α-quartz SiO2(0001) with 9.7 geminal silanols per nm², etch step (*O)2SiCl2 + Cl2(g) → (*O)SiCl3 + *OCl (Cl2 breaking the Si-O back bond), 1.44 nm² cell | r²SCAN+rVV10 | calculated thin-slab bandgap (before the etch step, surface states included): 6.25 eV | calculated thin-slab band gap including surface states with the products adsorbed: 4.39 eV
(2×1)-reconstructed Si(100) surface with each dimer atom capped by a single Cl, etch step (*O)(*Si)(*SiCl)SiCl + Cl2(g) → (*Si)(*SiCl)SiCl2 + *OCl (Cl2 breaking the Si-O back bond; O inserted in one of its back bonds), computational cell spanning 1.18 nm² in the surface plane | HSE06-D3(BJ)//r²SCAN+rVV10 (remark: its k-points omit Γ, so the gap may be too wide) | calculated thin-slab bandgap (before the etch step, surface states included): 2.16 eV | HOMO level of the slab before the etch step (E_vac = 0): -6.58 eV | pre-reaction lowest unoccupied energy level of the slab with respect to vacuum: -4.42 eV | calculated thin-slab band gap including surface states after the reaction step and removal of any gaseous product: 2.09 eV | vacuum-referenced energy of the slab's highest occupied state after reaction and desorption of any volatile product: -6.61 eV | E_LUMO − E_vac of the slab (after the step, any gaseous product desorbed): -4.52 eV